BEEF-vdW run on Nb2InC (R3m) finished: ΔEf = -0.44 eV per atom
HSE06 hybrid DFT run on ordered In0.8Al0.2P (Imm2) (remark: doubtful: it includes the strain energy of another functional's geometry) finished: ΔEf = -0.41 eV per atom